Computed values

Ca4ZnO5 [R-3m] was studied in HSEsol, where its formation energy per atom equals -2.75 eV atom⁻¹.